crystal	symmetry	theory	result	experiment
Au2AgLa3	P4/mmm, No. 123	DFT-r2SCAN	average QTAIM charge of La 1.44 e; average QTAIM charge of Ag -1.22 e; average QTAIM charge of Au -1.55 e	-
Ti4AuN2S	P-6m2, No. 187	DFT-r2SCAN	average QTAIM charge of Au -1.23 e; average QTAIM charge of Ti 1.60 e; average QTAIM charge of N -1.92 e; average QTAIM charge of S -1.34 e	-
BaN	C2/m	r2SCAN+rVV10	ΔHf -0.6 eV per atom	-
Ga8Cu3Mo2	I-43d, No. 220	DFT-r2SCAN	rigidity modulus 60.5 GPa; elastic modulus (E) 155 GPa; Poisson ratio (ν) 0.28; density ρ 7.41 g/cm^3; B 117 GPa; universal elastic anisotropy (AU) 0.73	-
CuTiLa2As2O2	P-4m2, No. 115	DFT-r2SCAN	Vzz at the La nucleus 5.50 ×10²¹ V/m²; (Vxx − Vyy)/Vzz at the La site 0.48; modulus of the lanthanum nuclear quadrupole coupling e²Qq/h 27.4 MHz; highest La NQR frequency 5.73 MHz; Vzz at the Ti nucleus -0.11 ×10²¹ V/m²; (Vxx − Vyy)/Vzz at the Ti site 0.33	-
Bi4La2O9	C2, No. 5	DFT-r2SCAN	ΔE(VB1–VB2) 0.31 eV	-
SnRh2SrSb	P4/nmm, No. 129	DFT-r2SCAN	Sr 4d partial density of states at the Fermi level per eV per Sr atom 0.52; Rh 4d partial density of states at the Fermi level per eV per Rh atom 0.82; Sn 5s partial density of states at the Fermi level per eV per Sn atom 0.039; Sn 5p partial density of states at the Fermi level per eV per Sn atom 0.60; Sb 5s partial density of states at the Fermi level per eV per Sb atom 0.051; Sb 5p partial density of states at the Fermi level per eV per Sb atom 0.49	-
C8H22I4N2Pb	P21/c, No. 14	r2SCAN+rVV10	electron m* (∥ b) 0.30 m_0; effective electron mass in the c direction 0.32 m_0	-
ordered Hf0.5Zr1.5Rh	P4mm, No. 99	DFT-r2SCAN	bare plasma frequency ωpl 3.89 eV; RMS Fermi velocity 3.95 ×10⁵ m/s; λ × ρ0 13.9 ×10⁻¹⁶ Ω m²; minimum plasma frequency 3.35 eV; maximum Drude plasma frequency 4.13 eV; best-axis ρλ 12.4 ×10⁻¹⁶ Ω m²	-
Y7Ca	Fm-3m, No. 225	DFT-r2SCAN	stiffness coefficient c11 53.5 GPa; stiffness coefficient c12 27.7 GPa; stiffness coefficient c44 35.8 GPa	-
Tl2AgBiF6	C2/m	DFT-HSE06	calculated Eg (direct) 3.83 eV; calculated Eg (with SOC) 3.46 eV; calculated minimum direct band gap with spin-orbit coupling 3.58 eV	-
Pt6Co5Fe	Immm, No. 71	DFT-r2SCAN	distance between the nearest cobalt and platinum atoms 2.65 Å; distance between the nearest iron and platinum atoms 2.65 Å	-
Ca3NBr3	P21/m, No. 11	DFT-r2SCAN	r²SCAN bandgap excluding SOC 2.97 eV	-
Ti3Rh2Ga3	P-62m	DFT-r2SCAN	ε2 at 3 eV excluding the intraband (Drude) term 18; ε2 at 5 eV excluding the intraband (Drude) term 12	-
Ru5Rh	Cm	DFT-r2SCAN	average QTAIM charge of Ru 0.04 e; average QTAIM charge of Rh -0.19 e	-
Nd2Li2Si3	Cmcm, No. 63	DFT-r2SCAN	reflectivity (450 nm) 44 %; reflectivity (550 nm) 50 %; reflectivity (633 nm) 51 %; reflectivity (650 nm) 50 %	-
Mo4GaSe4S4	F-43m, No. 216	DFT-r2SCAN	magnetic moment at the Mo site 0.17 μB	-
C4H4O4Pb	P21/c, No. 14	r2SCAN+rVV10	in-plane electron effective mass 1.0 m_0; electron DOS mass mde 2.6 m_0; effective density of states in the conduction band at 300 K 1e+20 per cm³; splitting between the lowest and second-lowest conduction bands 0.18 eV; mh* 3.3 m_0; in-plane effective mass of holes 3.2 m_0	-
MnTlCl3	Pnma, No. 62	r2SCAN+U shifted to the HSE06 gap	refractive index at 589 nm for light polarized along a 1.99; refractive index along the b axis at 589 nm 2.00; refractive index along the c axis at 589 nm 2.00	MnTlCl3 (G0, cubic perovskite, Pm-3m): refractive index = 1.9459 (at 577 nm, 337 K)
Ni6OF11	Pm, No. 6	r2SCAN+U	average QTAIM charge of Ni 1.51 e; average QTAIM charge of O -0.77 e; average QTAIM charge of F -0.75 e	-
MgHf2P3	P-3m1	DFT-r2SCAN	CIELAB lightness L* 66; CIE a* -3; color parameter b* -3; metric chroma C*ab 4	-
IrCoTlCl6	C2, No. 5	r2SCAN+U+rVV10	me* (9° from [10−1]) 17 m_0; conduction-band effective mass along the [101] axis 38 m_0	-
Ru2HfIn	P4/mmm	DFT-r2SCAN	Ru 4d partial density of states at the Fermi level per eV per Ru atom 0.61; Hf 5d partial density of states at the Fermi level per eV per Hf atom 0.39; In 5s partial density of states at the Fermi level per eV per In atom 0.012; In 5p partial density of states at the Fermi level per eV per In atom 0.17	-
C4H7ONICl	P-1, No. 2	DFT-HSE06	calculated band gap 3.9 eV	-